Computed values

Cu (Fm-3m), interstitial H, most stable site, H next to 6 Cu, H taken from H2 gas / r2SCAN+rVV10 on rescaled r2SCAN geometries / solution energy (without zero-point energy) 0.43 eV / solution energy (with zero-point energy from r2SCAN) 0.43 eV